According to DFT (r2SCAN), EuNpN₃ (Imma) has an energy of formation of -1.24 eV/atom.